DFT results

At the r2SCAN+U level, cubic MnPtF6 (Fm-3m, #225) shows a theoretical bandgap of 2.2 eV.
At the r2SCANh level, Li5Ni3O8 (Cm) shows a theoretical bandgap of 1.8 eV.
According to DFT-PBE, L21 Co2TiAl has a theoretical bandgap of 0.0 eV.
At the r2SCAN+rVV10 level, rhombohedral CsK2Au3As2 (R-3m, #166) shows a theoretical bandgap of 1.2 eV.